At the r²SCAN level, selenium at the oxygen position in rhombohedral YOF shows a shortest Se–Y separation, defect charge -1 of 2.57 angstrom, a selenium displacement from the lattice site in the -1 charge state of 0.47 angstrom, a shortest Se–Y separation, defect charge -2 of 2.58 angstrom, a selenium displacement from the lattice site in the -2 charge state of 0.48 angstrom, a shortest Se–Y separation, defect charge -3 of 2.59 angstrom and a selenium displacement from the lattice site in the -3 charge state of 0.49 angstrom.